First-principles data

an SnS-type monolayer of SnSiSSe (Si and Se above, Sn and S below) (uniform polarization reversal at fixed lattice) was studied in r2SCAN (remark: not checked against measurements; the gap closes away from the polar form, so it's sensitive to the k-mesh), where its activation barrier for polarization switching equals 637.37 meV per 4-atom cell.
A C atom (in C9H21O3Ti; bonded to 3 H and C; one of 6 alike) of the adsorbed product of the step O-H* + Ti(OiPr)4 → O-Ti(OiPr)3* + iPrOH on hydroxylated monoclinic HfO2(-111), with 2.3 terminal OH, 2.3 bridging OH and 2.3 H2O per nm² (coverage 0.76 per nm²) was studied in r²SCAN+rVV10 (remark: the product may have lower forms), where its carbon–hydrogen bond length equals 1.09 Å, its carbon–carbon bond length equals 1.52 Å and its height relative to the topmost heavy atom of the surface before adsorption equals 3.2 Å.
Within r²SCAN+rVV10, the band of the bend of CH bonded to two C (mixed with the motion of the slab's own bonds; the 8th highest in wavenumber of 8 such; one mode per cell) at the reacting site after the step O-H* + SiPh(OMe)3 → O-SiPh(OMe)2* + MeOH on SiO2(101) (α-cristobalite, 4.9 single silanols/nm²) (slab model with a cell area of 1.6 nm²) (remark: not checked against measurements; the product may have lower forms; less sure, as it couples to atoms that were held) is found to have an out-of-plane IR intensity per cell of 1.6 km/mol.
Within rev-vdW-DF2, Rh(100) with adsorbed CH3CCHC (remark: this method missed its lab check) is found to have an E_f (vs. CH4(g), H2(g)) of 3.35 eV.